crystal  symmetry  method  result
tetragonal RbLiMnTe2  I-4m2, tetragonal  r²SCAN+rVV10  largest spin moment within a sphere 4.31 μB
triclinic C2H6Cl3O2Ta  P-1, triclinic  r²SCAN+rVV10  hole mass (at 4° from b) 6.6 m_e; hole mass (at 18° from the normal to the bc plane) 29 m_e